First-principles data

Crystal  Space group  System  Functional  Remark  Result
ordered W0.5Mo0.5N  P3m1  In_Mo, sublattice concentration 1/9  PBE  -  density of states within about 0.4 eV of the Fermi energy 0.571 states/eV per atom
Ti2CO  R-3m  -  PBE  -  density of states within about 0.4 eV of the Fermi energy 0.395 states/eV per atom
MoSiC2  P3m1  P_C (next to 4 Mo), sublattice concentration 1/16  LDA  -  density of states within about 0.4 eV of the Fermi energy 0.382 states/eV per atom
intermetallic Li4MgBi3  I4/mmm  -  RPBE  doubtful  density of states within about 0.4 eV of the Fermi energy 0.413 states/eV per atom
intermetallic RuCoAl2  I4/mmm  -  PBEsol  doubtful  density of states within about 0.4 eV of the Fermi energy 0.500 states/eV per atom
tetragonal ZrAl3  -  neutral V_Al (site 2 of 3), 40 atoms/cell  LDA  -  density of states within about 0.4 eV of the Fermi energy 0.317 states/eV per atom
intermetallic Fe2PtPd  I4/mmm  neutral V_Pd, 32 atoms/cell  TPSS  -  density of states within about 0.4 eV of the Fermi energy 0.722 states/eV per atom; spin polarization near the Fermi level -52.56 %; M_tot per cell 53.05 μB; maximum local spin moment 2.963 μB
ordered Zr0.2Ti0.8N  C2/m  Pb_Ti (site 2 of 2), sublattice concentration 1/12  PBEsol  -  density of states within about 0.4 eV of the Fermi energy 0.388 states/eV per atom
B2NAs  C2/m  O substituting for N, under +3% of biaxial strain in the (010) plane (on the ordered crystal's own axes), 12.5% O  LAK  -  density of states within about 0.4 eV of the Fermi energy 0.096 states/eV per atom
hexagonal Ta5Si3  -  Nb_Ta (8-fold site), sublattice concentration 1/20  PBE  -  density of states within about 0.4 eV of the Fermi energy 0.614 states/eV per atom
tantalum niobium nitride (Ta5NbN6)  Cm  Zr_Ta (site 4 of 4), sublattice concentration 1/10  PBEsol  -  density of states within about 0.4 eV of the Fermi energy 0.096 states/eV per atom
Si6CGe5  P3m1  -  r²SCAN  -  density of states within about 0.4 eV of the Fermi energy 0.053 states/eV per atom
ordered Ta0.5Nb0.5N  P-3m1  neutral B_i, 32 atoms/cell  PBEsol  -  density of states within about 0.4 eV of the Fermi energy 0.212 states/eV per atom
zirconium scandium nitride (Zr2ScN3)  Immm  -  r²SCAN  -  density of states within about 0.4 eV of the Fermi energy 0.250 states/eV per atom
Ti3VSi2Ge2  Pmmm  -  PBE  -  density of states within about 0.4 eV of the Fermi energy 0.686 states/eV per atom
SnBi2S3  Immm  -  PBE  -  density of states within about 0.4 eV of the Fermi energy 0.429 states/eV per atom